First-principles data

- Pnma BaBr2(100) on P42/mnm SnO2(100): r2SCAN+rVV10 work of separation W_sep 0.775 J/m², minimum interfacial distance 2.68 Å, interface dipole (ID) -0.0461 eV